Simulation summary

At the rVV10 level, an atomically thin sheet of rhombohedral molybdenum diselenide (1-layer-thick film) shows a hole conductivity effective mass (directional harmonic mean) of 0.667 mₑ. According to PET-OMAD-S (machine-learned potential), Sn6Ge3PbSi2 (space group C2, no. 5) has a mean atomic volume of 29.3 Å^3/atom. According to DFT-PBE, Ta_Nb in ScNbIr6B (space group F-43m, no. 216) (1 out of 4) has a substitution energy of -0.23 eV. According to DFT-PBE, a (110) slab of monoclinic Nb6C5 (slab thickness = 4.5 Å) has a work function Φ of 3.38 eV.